First-principles data

polar orthorhombic (Pca21) ZrO2 with Sr on 3.12% of the cation sites and Ta on 6.25% of the cation sites, fully relaxed, single Zr29Ta2SrO64 SQS / r2SCAN+rVV10 / average anion off-centering along the polar direction, relative to the fluorite sites 0.289 Å